{"compound": "TaHfW4Mo2", "space_group": "P-4m2", "method": "r²SCAN+D3(BJ)", "computed energy band gap [eV]": 0.00}
{"compound": "α-Ge3N4", "system": "(11-20) in-plane biaxial strain of +1.2%", "method": "PET-OMat-S (machine-learned potential)", "average volume per atom [A^3/atom]": 13.0}
{"compound": "YTiB4", "space_group": "Pmmm", "method": "PET-OMAD-S (machine-learned potential)", "incompressibility [GPa]": 201}
{"compound": "Pb4Se2STe", "space_group": "Cm", "system": "+1% uniaxial strain along [001]", "method": "PET-MAD-S 1.6 (machine-learned potential)", "energy relative to the unstrained structure [meV atom⁻¹]": 0.386, "uniaxial stress σ (positive in tension) [GPa]": 0.403}